Relaxed structures from a DFT study of Al substituting for Si at the coincidence interface of tetragonal MoSi2(110) with Ti(0001)

They can include metastable forms and reference structures, such as a clean host or a free molecule. Learned potentials proposed many of the starting structures, and made any amorphous part.

A periodic cell (AlMo24Si47Ti36), relaxed in r2SCAN with the first 21 atoms held:
108
Lattice="9.0347 0 0 4.4959 7.8367 0 -0.3944 -0.2284 22.7739" pbc="T T T"
Ti 10.515 4.364 19.083
Ti 2.944 1.772 19.324
Ti 8.995 6.924 19.324
Ti 9.066 1.795 19.374
Ti 4.445 4.382 19.382
Ti 7.566 4.385 19.374
Ti 12.007 6.927 19.382
Ti 5.987 1.741 19.536
Ti 5.987 6.974 19.546
Si 1.507 1.673 21.552
Si 3.768 3.001 21.553
Si 8.192 3.019 21.574
Mo 10.505 4.358 21.635
Si 3.793 5.704 21.577
Si 8.194 5.726 21.552
Si 10.471 7.027 21.553
Mo 8.253 0.445 21.748
Mo 5.99 4.352 21.748
Mo 3.745 0.443 21.766
Si 5.981 1.738 21.974
Si 6.003 6.984 21.979
Si 9.786 3.941 1.086
Si 12.014 5.231 1.087
Mo 9.769 6.545 1.15
Si 3.038 0.033 1.241
Si 7.527 0.01 1.159
Si 5.24 1.308 1.242
Si 9.78 1.329 1.16
Mo 3.002 2.631 1.15
Mo 7.544 2.642 1.212
Si 5.252 3.938 1.159
Si 7.518 5.236 1.16
Mo 5.226 6.533 1.21
Mo 4.14 0.667 3.448
Mo 8.654 0.667 3.442
Si 1.882 1.988 3.423
Si 4.114 3.28 3.428
Mo 6.386 4.588 3.437
Mo 10.897 4.587 3.416
Si 4.119 5.889 3.435
Si 8.656 5.893 3.427
Si 6.365 7.191 3.45
Si 10.885 7.185 3.426
Si 6.412 1.987 3.46
Si 8.645 3.281 3.454
Si 3.018 0.037 5.706
Si 7.532 0.026 5.714
Si 0.725 1.315 5.72
Si 5.27 1.324 5.702
Mo 3.021 2.637 5.659
Mo 7.519 2.63 5.709
Si 5.272 3.933 5.713
Si 9.787 3.922 5.706
Si 2.975 5.23 5.676
Si 7.506 5.226 5.71
Mo 5.247 6.539 5.679
Mo 9.763 6.544 5.685
Mo 4.197 0.664 7.931
Mo 10.877 4.613 7.928
Si 4.14 5.9 7.899
Si 6.337 7.174 7.897
Mo 8.62 0.652 7.996
Al 1.854 1.962 7.984
Si 4.112 3.266 7.982
Mo 6.378 4.581 7.986
Si 8.636 5.886 7.982
Si 10.892 7.199 7.98
Si 6.403 1.984 8.055
Si 8.631 3.269 8.054
Si 2.976 0.034 9.92
Si 3.013 5.247 9.948
Mo 3.023 2.645 10.219
Mo 5.249 6.54 10.155
Mo 9.772 6.539 10.178
Si 5.21 1.28 10.33
Mo 7.519 2.637 10.289
Si 9.839 3.957 10.313
Si 7.554 -0.042 10.359
Si 0.792 1.268 10.356
Si 5.234 3.989 10.353
Si 7.488 5.324 10.357
Ti 3.013 -0.016 12.361
Ti 3.012 5.254 12.387
Ti 6.026 0.058 12.53
Ti 1.422 2.608 12.537
Ti 4.54 2.613 12.517
Ti 8.972 5.193 12.525
Ti -0.001 0.07 12.585
Ti 6.047 5.221 12.585
Ti 7.508 2.631 12.839
Ti 10.555 4.388 14.726
Ti 3.003 1.689 14.762
Ti 4.474 4.358 14.775
Ti 6.03 7.006 14.81
Ti 8.956 7.011 14.761
Ti 12.01 6.959 14.775
Ti 5.959 1.727 14.877
Ti 9.02 1.728 14.882
Ti 7.491 4.39 14.877
Ti 1.509 2.61 17.034
Ti 3.028 5.261 17.036
Ti 9.008 5.259 17.035
Ti 2.957 -0.013 17.102
Ti 6.024 0.033 17.139
Ti 4.522 2.621 17.139
Ti 0.04 -0.026 17.156
Ti 7.471 2.603 17.185
Ti 5.99 5.301 17.154

A periodic cell (AlMo24Si47Ti36), relaxed in r2SCAN with the first 21 atoms held:
108
Lattice="9.0347 0 0 4.4959 7.8367 0 -0.3944 -0.2284 22.7739" pbc="T T T"
Ti 10.515 4.364 19.083
Ti 2.944 1.772 19.324
Ti 8.995 6.924 19.324
Ti 9.066 1.795 19.374
Ti 4.445 4.382 19.382
Ti 7.566 4.385 19.374
Ti 12.007 6.927 19.382
Ti 5.987 1.741 19.536
Ti 5.987 6.974 19.546
Si 1.507 1.673 21.552
Si 3.768 3.001 21.553
Si 8.192 3.019 21.574
Mo 10.505 4.358 21.635
Si 3.793 5.704 21.577
Si 8.194 5.726 21.552
Si 10.471 7.027 21.553
Mo 8.253 0.445 21.748
Mo 5.99 4.352 21.748
Mo 3.745 0.443 21.766
Si 5.981 1.738 21.974
Si 6.003 6.984 21.979
Si 9.786 3.942 1.086
Si 12.014 5.233 1.086
Mo 9.769 6.546 1.15
Si 3.039 0.035 1.241
Si 7.527 0.01 1.159
Si 5.241 1.31 1.241
Si 9.78 1.33 1.159
Mo 3.002 2.632 1.15
Mo 7.543 2.644 1.212
Si 5.252 3.939 1.159
Si 7.517 5.237 1.16
Mo 5.226 6.533 1.21
Mo 4.142 0.67 3.449
Mo 8.653 0.669 3.437
Si 1.882 1.99 3.428
Si 4.114 3.282 3.423
Si 8.645 3.28 3.45
Mo 6.384 4.589 3.442
Mo 10.899 4.589 3.416
Si 4.117 5.893 3.44
Si 8.657 5.895 3.426
Si 6.363 7.194 3.446
Si 10.886 7.188 3.427
Si 6.411 1.986 3.464
Si 3.023 0.022 5.69
Si 7.533 0.03 5.71
Si 0.732 1.324 5.714
Si 5.258 1.337 5.719
Mo 2.984 2.619 5.659
Mo 7.525 2.629 5.709
Si 5.279 3.941 5.72
Si 9.775 3.936 5.688
Si 2.98 5.216 5.692
Si 7.508 5.229 5.714
Mo 9.772 6.549 5.684
Mo 5.248 6.55 5.679
Mo 4.162 0.642 7.93
Mo 10.843 4.59 7.928
Si 4.158 5.914 7.896
Si 6.355 7.188 7.899
Mo 8.659 0.674 7.986
Si 1.893 1.99 7.982
Al 4.151 3.292 7.986
Mo 6.418 4.603 7.997
Si 8.644 5.893 7.978
Si 10.9 7.206 7.982
Si 6.412 1.988 8.054
Si 8.639 3.273 8.055
Si 2.985 0.008 9.943
Si 3.021 5.221 9.923
Mo 2.981 2.624 10.22
Mo 5.246 6.548 10.155
Mo 9.778 6.545 10.177
Si 5.195 1.293 10.314
Mo 7.524 2.623 10.288
Si 9.825 3.972 10.333
Si 7.553 -0.049 10.357
Si 0.786 1.259 10.355
Si 5.226 3.981 10.355
Si 7.488 5.317 10.36
Ti 3.002 -0.014 12.376
Ti 3.007 5.253 12.369
Ti 6.015 0.052 12.52
Ti 1.436 2.602 12.527
Ti 4.551 2.604 12.528
Ti 8.965 5.191 12.537
Ti -0.003 0.05 12.584
Ti 6.047 5.207 12.585
Ti 7.522 2.614 12.837
Ti 10.555 4.381 14.724
Ti 3.006 1.683 14.768
Ti 4.467 4.363 14.771
Ti 6.034 6.992 14.812
Ti 8.957 7.009 14.765
Ti 12.002 6.954 14.771
Ti 5.967 1.724 14.877
Ti 9.028 1.722 14.88
Ti 7.486 4.376 14.879
Ti 1.508 2.608 17.033
Ti 3.027 5.258 17.035
Ti 9.008 5.256 17.033
Ti 2.956 -0.017 17.105
Ti 6.023 0.031 17.139
Ti 4.525 2.621 17.139
Ti 0.039 -0.03 17.153
Ti 7.475 2.598 17.186
Ti 5.989 5.294 17.154

A periodic cell (AlMo24Si47Ti36), relaxed in r2SCAN with the first 21 atoms held:
108
Lattice="9.0347 0 0 4.4959 7.8367 0 -0.3944 -0.2284 22.7739" pbc="T T T"
Ti 10.515 4.364 19.083
Ti 2.944 1.772 19.324
Ti 8.995 6.924 19.324
Ti 9.066 1.795 19.374
Ti 4.445 4.382 19.382
Ti 7.566 4.385 19.374
Ti 12.007 6.927 19.382
Ti 5.987 1.741 19.536
Ti 5.987 6.974 19.546
Si 1.507 1.673 21.552
Si 3.768 3.001 21.553
Si 8.192 3.019 21.574
Mo 10.505 4.358 21.635
Si 3.793 5.704 21.577
Si 8.194 5.726 21.552
Si 10.471 7.027 21.553
Mo 8.253 0.445 21.748
Mo 5.99 4.352 21.748
Mo 3.745 0.443 21.766
Si 5.981 1.738 21.974
Si 6.003 6.984 21.979
Si 9.787 3.942 1.084
Si 12.015 5.232 1.086
Si 3.039 0.033 1.241
Si 7.527 0.01 1.159
Si 5.24 1.309 1.241
Si 9.78 1.329 1.16
Mo 3.002 2.63 1.151
Mo 7.544 2.643 1.211
Si 5.252 3.938 1.159
Si 7.517 5.236 1.16
Mo 5.226 6.533 1.209
Mo 9.769 6.546 1.151
Mo 8.655 0.666 3.439
Si 1.883 1.99 3.424
Si 4.115 3.281 3.428
Mo 6.383 4.589 3.439
Mo 10.901 4.586 3.414
Si 4.119 5.891 3.438
Si 8.657 5.892 3.424
Si 6.363 7.19 3.447
Si 10.888 7.186 3.428
Mo 4.14 0.67 3.452
Si 6.411 1.985 3.46
Si 8.645 3.28 3.451
Si 3.02 0.021 5.688
Si 7.532 0.041 5.728
Si 0.734 1.32 5.712
Si 5.266 1.322 5.715
Mo 2.999 2.629 5.687
Mo 7.539 2.638 5.683
Si 5.282 3.924 5.728
Si 9.777 3.934 5.688
Si 2.976 5.228 5.675
Si 7.505 5.228 5.712
Mo 5.244 6.542 5.678
Mo 9.768 6.541 5.687
Mo 4.13 0.663 7.924
Mo 10.871 4.567 7.929
Si 4.142 5.903 7.899
Si 6.349 7.181 7.899
Mo 8.688 0.648 7.989
Si 1.867 1.977 7.979
Si 4.129 3.27 7.977
Mo 6.386 4.624 7.989
Si 8.64 5.883 7.979
Si 10.886 7.202 7.977
Al 6.391 1.972 8.058
Si 8.615 3.26 8.06
Si 2.988 -0.001 9.942
Si 3.012 5.246 9.948
Mo 2.999 2.635 10.173
Mo 5.242 6.539 10.164
Mo 9.774 6.536 10.173
Si 7.545 -0.019 10.328
Si 5.205 1.286 10.332
Mo 7.543 2.639 10.342
Si 5.24 3.964 10.327
Si 9.834 3.967 10.329
Si 0.801 1.26 10.35
Si 7.487 5.313 10.35
Ti 3 0.015 12.374
Ti 3.001 5.246 12.391
Ti 6.023 0.058 12.522
Ti 1.426 2.604 12.526
Ti 4.544 2.61 12.522
Ti 8.962 5.191 12.526
Ti -0.009 0.057 12.572
Ti 6.038 5.215 12.572
Ti 7.513 2.626 12.868
Ti 10.539 4.378 14.726
Ti 3.003 1.699 14.762
Ti 4.477 4.359 14.77
Ti 6.025 6.997 14.81
Ti 8.96 7.01 14.761
Ti 12.003 6.966 14.772
Ti 5.947 1.719 14.882
Ti 9.039 1.714 14.882
Ti 7.482 4.403 14.883
Ti 1.508 2.608 17.038
Ti 3.026 5.258 17.033
Ti 9.007 5.262 17.037
Ti 2.957 -0.015 17.099
Ti 6.021 0.033 17.142
Ti 4.522 2.622 17.143
Ti 0.04 -0.028 17.157
Ti 7.474 2.602 17.177
Ti 5.987 5.299 17.157

A periodic cell (AlMo24Si47Ti36), relaxed in r2SCAN with the first 21 atoms held:
108
Lattice="9.0347 0 0 4.4959 7.8367 0 -0.3944 -0.2284 22.7739" pbc="T T T"
Ti 10.515 4.364 19.083
Ti 2.944 1.772 19.324
Ti 8.995 6.924 19.324
Ti 9.066 1.795 19.374
Ti 4.445 4.382 19.382
Ti 7.566 4.385 19.374
Ti 12.007 6.927 19.382
Ti 5.987 1.741 19.536
Ti 5.987 6.974 19.546
Si 1.507 1.673 21.552
Si 3.768 3.001 21.553
Si 8.192 3.019 21.574
Mo 10.505 4.358 21.635
Si 3.793 5.704 21.577
Si 8.194 5.726 21.552
Si 10.471 7.027 21.553
Mo 8.253 0.445 21.748
Mo 5.99 4.352 21.748
Mo 3.745 0.443 21.766
Si 5.981 1.738 21.974
Si 6.003 6.984 21.979
Si 9.786 3.941 1.085
Si 12.014 5.232 1.086
Si 3.038 0.033 1.24
Si 7.527 0.01 1.16
Si 5.24 1.308 1.24
Si 9.78 1.329 1.16
Mo 3.001 2.631 1.151
Mo 7.544 2.643 1.211
Si 5.252 3.938 1.16
Si 7.517 5.236 1.16
Mo 5.226 6.533 1.209
Mo 9.77 6.545 1.151
Mo 4.138 0.669 3.446
Mo 8.656 0.666 3.439
Si 1.882 1.987 3.428
Si 4.114 3.279 3.425
Si 8.645 3.28 3.45
Mo 6.383 4.589 3.439
Mo 10.899 4.585 3.42
Si 4.12 5.892 3.437
Si 8.654 5.893 3.428
Si 6.363 7.191 3.448
Si 10.885 7.187 3.424
Si 6.411 1.986 3.461
Si 3.023 0.023 5.689
Si 7.534 0.025 5.712
Si 0.722 1.331 5.728
Si 5.269 1.324 5.702
Mo 3.006 2.624 5.687
Mo 7.506 2.619 5.683
Si 5.27 3.935 5.712
Si 9.78 3.936 5.702
Si 2.978 5.23 5.675
Si 7.508 5.213 5.728
Mo 5.25 6.546 5.678
Mo 9.767 6.551 5.687
Mo 4.167 0.685 7.931
Mo 10.909 4.59 7.922
Si 4.145 5.905 7.899
Si 6.352 7.183 7.899
Mo 8.652 0.628 7.989
Si 1.876 1.984 7.977
Si 4.138 3.276 7.981
Mo 6.349 4.603 7.989
Si 8.65 5.888 7.976
Si 10.896 7.207 7.981
Si 6.428 1.994 8.059
Al 8.652 3.282 8.056
Si 2.989 0.001 9.941
Si 3.013 5.248 9.948
Mo 3.006 2.633 10.173
Mo 5.255 6.547 10.164
Mo 9.776 6.545 10.172
Si 0.783 1.281 10.33
Si 5.198 1.282 10.329
Mo 7.501 2.615 10.341
Si 5.222 3.985 10.35
Si 9.827 3.963 10.331
Si 7.496 5.288 10.33
Si 7.555 -0.044 10.35
Ti 3.017 0.024 12.377
Ti 3.011 5.251 12.387
Ti 6.026 0.063 12.521
Ti 1.433 2.606 12.527
Ti 4.551 2.609 12.521
Ti 8.967 5.196 12.527
Ti 0.003 0.064 12.572
Ti 6.051 5.222 12.572
Ti 7.513 2.627 12.867
Ti 10.545 4.381 14.723
Ti 3.005 1.701 14.763
Ti 4.483 4.361 14.771
Ti 6.029 6.999 14.812
Ti 8.963 7.011 14.762
Ti 12.009 6.97 14.772
Ti 5.948 1.719 14.883
Ti 9.041 1.717 14.882
Ti 7.486 4.404 14.882
Ti 1.508 2.61 17.037
Ti 3.028 5.259 17.031
Ti 9.009 5.262 17.037
Ti 2.959 -0.014 17.1
Ti 6.023 0.033 17.142
Ti 4.524 2.624 17.143
Ti 0.042 -0.027 17.157
Ti 7.474 2.602 17.177
Ti 5.989 5.301 17.157

A periodic cell (AlMo24Si47Ti36), relaxed in r2SCAN with the first 21 atoms held:
108
Lattice="9.0347 0 0 4.4959 7.8367 0 -0.3944 -0.2284 22.7739" pbc="T T T"
Ti 10.515 4.364 19.083
Ti 2.944 1.772 19.324
Ti 8.995 6.924 19.324
Ti 9.066 1.795 19.374
Ti 4.445 4.382 19.382
Ti 7.566 4.385 19.374
Ti 12.007 6.927 19.382
Ti 5.987 1.741 19.536
Ti 5.987 6.974 19.546
Si 1.507 1.673 21.552
Si 3.768 3.001 21.553
Si 8.192 3.019 21.574
Mo 10.505 4.358 21.635
Si 3.793 5.704 21.577
Si 8.194 5.726 21.552
Si 10.471 7.027 21.553
Mo 8.253 0.445 21.748
Mo 5.99 4.352 21.748
Mo 3.745 0.443 21.766
Si 5.981 1.738 21.974
Si 6.003 6.984 21.979
Si 9.786 3.941 1.086
Si 12.014 5.232 1.085
Si 3.039 0.034 1.24
Si 7.527 0.01 1.16
Si 5.241 1.309 1.24
Si 9.78 1.33 1.161
Mo 3.002 2.631 1.152
Mo 7.544 2.643 1.211
Si 5.252 3.939 1.16
Si 7.517 5.237 1.16
Mo 5.225 6.533 1.208
Mo 9.769 6.547 1.152
Mo 8.653 0.671 3.439
Si 1.88 1.99 3.429
Si 4.113 3.282 3.426
Mo 6.386 4.586 3.439
Mo 10.897 4.585 3.415
Si 4.116 5.891 3.437
Si 8.655 5.891 3.429
Si 6.363 7.192 3.443
Si 10.886 7.185 3.426
Mo 4.14 0.671 3.451
Si 6.413 1.988 3.462
Si 8.644 3.28 3.453
Mo 5.225 6.532 5.647
Si 3.034 0.03 5.685
Si 7.532 0.03 5.715
Si 0.737 1.306 5.733
Si 5.271 1.326 5.706
Mo 3.002 2.633 5.689
Mo 7.526 2.632 5.709
Si 5.272 3.933 5.715
Si 9.776 3.935 5.688
Si 2.976 5.23 5.678
Si 7.493 5.24 5.733
Mo 9.771 6.544 5.689
Mo 4.185 0.697 7.935
Mo 10.883 4.576 7.925
Si 4.169 5.921 7.905
Al 6.368 7.194 7.868
Mo 8.618 0.69 7.998
Si 1.878 1.983 7.987
Si 4.135 3.281 7.981
Mo 6.385 4.546 7.998
Si 8.648 5.892 7.987
Si 10.898 7.205 7.981
Si 6.41 1.986 8.056
Si 8.64 3.277 8.056
Si 2.995 0.008 9.936
Si 3.015 5.252 9.939
Mo 3.003 2.643 10.177
Mo 5.232 6.536 10.194
Mo 9.78 6.541 10.177
Si 0.801 1.254 10.336
Si 5.202 1.287 10.335
Mo 7.528 2.633 10.293
Si 9.834 3.969 10.335
Si 7.48 5.321 10.336
Si 7.551 -0.031 10.354
Si 5.229 3.979 10.354
Ti 3.007 0.019 12.371
Ti 3 5.246 12.382
Ti 6.022 0.063 12.529
Ti 1.426 2.604 12.527
Ti 4.547 2.608 12.528
Ti 8.96 5.193 12.527
Ti -0.002 0.058 12.58
Ti 6.041 5.223 12.58
Ti 7.512 2.625 12.839
Ti 10.546 4.383 14.725
Ti 3.001 1.694 14.762
Ti 4.47 4.365 14.772
Ti 6.031 7.001 14.814
Ti 8.954 7.012 14.761
Ti 12.004 6.958 14.774
Ti 5.96 1.727 14.88
Ti 9.026 1.725 14.878
Ti 7.484 4.387 14.878
Ti 1.505 2.609 17.035
Ti 3.026 5.259 17.035
Ti 9.005 5.26 17.035
Ti 2.957 -0.014 17.103
Ti 6.021 0.033 17.14
Ti 4.522 2.623 17.141
Ti 0.039 -0.026 17.154
Ti 7.472 2.602 17.184
Ti 5.988 5.298 17.154

A periodic cell (AlMo24Si47Ti36), relaxed in r2SCAN with the first 21 atoms held:
108
Lattice="9.0347 0 0 4.4959 7.8367 0 -0.3944 -0.2284 22.7739" pbc="T T T"
Ti 10.515 4.364 19.083
Ti 2.944 1.772 19.324
Ti 8.995 6.924 19.324
Ti 9.066 1.795 19.374
Ti 4.445 4.382 19.382
Ti 7.566 4.385 19.374
Ti 12.007 6.927 19.382
Ti 5.987 1.741 19.536
Ti 5.987 6.974 19.546
Si 1.507 1.673 21.552
Si 3.768 3.001 21.553
Si 8.192 3.019 21.574
Mo 10.505 4.358 21.635
Si 3.793 5.704 21.577
Si 8.194 5.726 21.552
Si 10.471 7.027 21.553
Mo 8.253 0.445 21.748
Mo 5.99 4.352 21.748
Mo 3.745 0.443 21.766
Si 5.981 1.738 21.974
Si 6.003 6.984 21.979
Si 9.786 3.941 1.084
Si 12.014 5.232 1.086
Si 3.04 0.034 1.24
Si 7.527 0.01 1.16
Si 5.241 1.309 1.241
Si 9.78 1.329 1.161
Mo 3.001 2.632 1.152
Mo 7.544 2.643 1.211
Si 5.252 3.938 1.16
Si 7.517 5.236 1.161
Mo 5.226 6.533 1.209
Mo 9.77 6.545 1.152
Mo 4.142 0.672 3.447
Mo 8.652 0.671 3.439
Si 1.884 1.988 3.426
Si 4.116 3.28 3.429
Mo 6.385 4.585 3.439
Mo 10.899 4.586 3.42
Si 4.119 5.891 3.433
Si 8.656 5.895 3.426
Si 6.366 7.193 3.446
Si 10.886 7.189 3.429
Si 6.412 1.987 3.464
Si 8.643 3.279 3.451
Mo 5.269 6.557 5.647
Si 3.022 0.023 5.692
Si 7.546 0.015 5.733
Si 0.732 1.325 5.715
Si 5.269 1.325 5.702
Mo 3.003 2.623 5.689
Mo 7.518 2.627 5.71
Si 9.774 3.934 5.693
Si 5.266 3.951 5.733
Si 2.964 5.223 5.671
Si 7.507 5.226 5.715
Mo 9.763 6.55 5.689
Mo 4.155 0.679 7.928
Mo 10.853 4.558 7.933
Al 4.126 5.895 7.866
Si 6.325 7.169 7.904
Mo 8.652 0.709 7.998
Si 1.869 1.975 7.98
Si 4.126 3.274 7.988
Mo 6.419 4.565 7.998
Si 8.638 5.887 7.98
Si 10.887 7.2 7.988
Si 6.402 1.981 8.056
Si 8.632 3.272 8.058
Si 2.983 -0.001 9.935
Si 3.005 5.245 9.94
Mo 3 2.629 10.177
Mo 9.767 6.544 10.177
Mo 5.262 6.552 10.192
Si 7.561 -0.049 10.335
Si 5.197 1.282 10.335
Mo 7.514 2.624 10.295
Si 5.22 3.995 10.335
Si 9.83 3.966 10.336
Si 0.792 1.27 10.354
Si 7.49 5.304 10.354
Ti 3.017 0.023 12.372
Ti 2.998 5.244 12.383
Ti 6.028 0.063 12.521
Ti 1.426 2.606 12.535
Ti 4.551 2.611 12.521
Ti 8.964 5.19 12.535
Ti -0.002 0.056 12.58
Ti 6.041 5.222 12.58
Ti 7.511 2.624 12.84
Ti 10.549 4.384 14.729
Ti 3.005 1.695 14.762
Ti 4.472 4.365 14.771
Ti 6.035 7.002 14.817
Ti 8.958 7.013 14.762
Ti 12.006 6.958 14.772
Ti 5.958 1.725 14.877
Ti 9.025 1.724 14.878
Ti 7.484 4.385 14.878
Ti 1.506 2.608 17.035
Ti 3.027 5.26 17.035
Ti 9.005 5.261 17.035
Ti 2.959 -0.013 17.104
Ti 6.023 0.032 17.139
Ti 4.523 2.624 17.14
Ti 0.04 -0.026 17.154
Ti 7.473 2.601 17.183
Ti 5.989 5.299 17.155

A periodic cell (AlMo24Si47Ti36), relaxed in r2SCAN with the first 21 atoms held:
108
Lattice="9.0347 0 0 4.4959 7.8367 0 -0.3944 -0.2284 22.7739" pbc="T T T"
Ti 10.515 4.364 19.083
Ti 2.944 1.772 19.324
Ti 8.995 6.924 19.324
Ti 9.066 1.795 19.374
Ti 4.445 4.382 19.382
Ti 7.566 4.385 19.374
Ti 12.007 6.927 19.382
Ti 5.987 1.741 19.536
Ti 5.987 6.974 19.546
Si 1.507 1.673 21.552
Si 3.768 3.001 21.553
Si 8.192 3.019 21.574
Mo 10.505 4.358 21.635
Si 3.793 5.704 21.577
Si 8.194 5.726 21.552
Si 10.471 7.027 21.553
Mo 8.253 0.445 21.748
Mo 5.99 4.352 21.748
Mo 3.745 0.443 21.766
Si 5.981 1.738 21.974
Si 6.003 6.984 21.979
Si 9.785 3.941 1.084
Si 12.013 5.231 1.084
Si 3.038 0.033 1.239
Si 7.526 0.009 1.157
Si 5.238 1.308 1.239
Si 9.779 1.328 1.158
Mo 3 2.63 1.152
Mo 7.542 2.642 1.212
Si 5.25 3.937 1.157
Si 7.516 5.236 1.158
Mo 5.225 6.532 1.21
Mo 9.768 6.545 1.152
Mo 4.137 0.669 3.448
Mo 8.651 0.667 3.44
Si 1.88 1.987 3.424
Si 4.111 3.279 3.425
Si 8.641 3.278 3.447
Mo 6.382 4.586 3.44
Mo 10.897 4.584 3.416
Si 4.116 5.89 3.435
Si 8.653 5.892 3.424
Si 6.361 7.19 3.446
Si 10.883 7.184 3.425
Si 6.409 1.985 3.458
Si 3.019 0.021 5.69
Si 7.533 0.025 5.713
Si 0.729 1.319 5.716
Si 5.263 1.321 5.698
Mo 2.999 2.622 5.685
Mo 7.518 2.627 5.709
Si 5.269 3.934 5.713
Si 9.772 3.932 5.683
Si 2.972 5.227 5.677
Si 7.501 5.226 5.715
Mo 5.244 6.543 5.676
Mo 9.761 6.546 5.685
Mo 4.153 0.678 7.914
Mo 10.89 4.58 7.886
Si 4.139 5.902 7.899
Si 6.342 7.178 7.894
Mo 8.648 0.662 7.976
Si 1.859 1.988 7.996
Si 6.397 1.978 8.041
Si 4.131 3.273 7.977
Mo 6.376 4.585 7.976
Si 8.644 5.872 7.995
Si 10.889 7.204 7.977
Si 8.622 3.266 8.052
Si 2.979 -0.002 9.922
Si 2.977 5.23 9.932
Mo 5.24 6.54 10.147
Mo 3.025 2.61 10.174
Mo 9.763 6.575 10.174
Si 5.195 1.282 10.322
Mo 7.464 2.595 10.265
Al 9.793 3.945 10.327
Si 7.555 -0.053 10.354
Si 0.795 1.275 10.386
Si 5.212 3.993 10.355
Si 7.495 5.305 10.387
Ti 2.995 0.012 12.356
Ti 3.009 5.249 12.37
Ti 6.036 0.082 12.529
Ti 4.57 2.608 12.528
Ti -0.005 0.056 12.596
Ti 1.482 2.575 12.589
Ti 6.04 5.22 12.597
Ti 8.965 5.255 12.589
Ti 7.58 2.665 12.813
Ti 10.568 4.395 14.725
Ti 3.038 1.686 14.78
Ti 4.463 4.373 14.775
Ti 12.008 6.944 14.776
Ti 6.057 7.015 14.806
Ti 8.967 7.048 14.779
Ti 9.02 1.731 14.891
Ti 6.006 1.753 14.873
Ti 7.49 4.377 14.892
Ti 1.514 2.616 17.033
Ti 3.029 5.259 17.042
Ti 9.017 5.266 17.033
Ti 2.957 -0.015 17.113
Ti 6.033 0.045 17.14
Ti 4.539 2.626 17.14
Ti 0.043 -0.028 17.153
Ti 7.481 2.606 17.195
Ti 5.989 5.301 17.153

A periodic cell (AlMo24Si47Ti36), relaxed in r2SCAN with the first 21 atoms held:
108
Lattice="9.0347 0 0 4.4959 7.8367 0 -0.3944 -0.2284 22.7739" pbc="T T T"
Ti 10.515 4.364 19.083
Ti 2.944 1.772 19.324
Ti 8.995 6.924 19.324
Ti 9.066 1.795 19.374
Ti 4.445 4.382 19.382
Ti 7.566 4.385 19.374
Ti 12.007 6.927 19.382
Ti 5.987 1.741 19.536
Ti 5.987 6.974 19.546
Si 1.507 1.673 21.552
Si 3.768 3.001 21.553
Si 8.192 3.019 21.574
Mo 10.505 4.358 21.635
Si 3.793 5.704 21.577
Si 8.194 5.726 21.552
Si 10.471 7.027 21.553
Mo 8.253 0.445 21.748
Mo 5.99 4.352 21.748
Mo 3.745 0.443 21.766
Si 5.981 1.738 21.974
Si 6.003 6.984 21.979
Si 9.787 3.942 1.083
Si 12.014 5.232 1.084
Si 3.04 0.034 1.239
Si 7.527 0.011 1.158
Si 5.24 1.309 1.239
Si 9.78 1.33 1.158
Mo 3.002 2.632 1.154
Mo 7.544 2.643 1.213
Si 5.252 3.939 1.158
Si 7.517 5.237 1.157
Mo 5.226 6.534 1.211
Mo 9.77 6.546 1.154
Mo 4.14 0.672 3.45
Mo 8.655 0.669 3.442
Si 1.883 1.99 3.424
Si 4.114 3.281 3.424
Si 8.645 3.281 3.449
Mo 6.384 4.59 3.442
Mo 10.899 4.587 3.419
Si 4.118 5.892 3.433
Si 8.656 5.895 3.424
Si 6.363 7.192 3.445
Si 10.885 7.188 3.424
Si 6.413 1.988 3.458
Si 3.024 0.026 5.686
Si 7.535 0.032 5.71
Si 0.733 1.326 5.717
Si 5.27 1.326 5.705
Mo 3.001 2.631 5.687
Mo 7.525 2.633 5.707
Si 5.274 3.936 5.71
Si 9.778 3.938 5.689
Si 2.974 5.23 5.677
Si 7.507 5.228 5.717
Mo 5.248 6.546 5.683
Mo 9.768 6.545 5.687
Mo 4.184 0.697 7.889
Mo 10.876 4.574 7.919
Si 4.14 5.905 7.901
Si 6.334 7.176 7.887
Mo 8.65 0.675 7.982
Si 1.884 1.968 7.994
Si 6.407 1.985 8.046
Si 4.133 3.282 7.975
Si 8.637 3.277 8.047
Mo 6.387 4.583 7.982
Si 8.637 5.907 7.994
Si 10.896 7.205 7.975
Al 2.984 0.003 9.948
Si 3.005 5.248 9.947
Mo 3.001 2.675 10.171
Mo 5.21 6.524 10.152
Mo 9.806 6.524 10.171
Si 0.787 1.257 10.347
Si 5.19 1.28 10.307
Mo 7.516 2.628 10.275
Si 9.822 3.963 10.327
Si 7.474 5.31 10.347
Si 7.55 -0.036 10.352
Si 5.223 3.983 10.352
Ti 2.998 5.242 12.401
Ti 2.976 -0.002 12.496
Ti 6.008 0.048 12.508
Ti 1.43 2.608 12.519
Ti 4.529 2.602 12.508
Ti 8.967 5.195 12.518
Ti -0.014 0.053 12.58
Ti 6.031 5.214 12.581
Ti 7.508 2.623 12.835
Ti 10.533 4.375 14.726
Ti 2.997 1.712 14.775
Ti 4.477 4.349 14.773
Ti 6.002 6.984 14.826
Ti 8.969 6.999 14.774
Ti 11.995 6.97 14.773
Ti 5.944 1.716 14.863
Ti 9.039 1.717 14.867
Ti 7.484 4.401 14.866
Ti 1.501 2.607 17.039
Ti 3.024 5.258 17.03
Ti 9.001 5.257 17.039
Ti 2.95 -0.018 17.121
Ti 6.017 0.034 17.141
Ti 4.522 2.618 17.142
Ti 0.035 -0.026 17.159
Ti 7.471 2.6 17.174
Ti 5.987 5.295 17.159
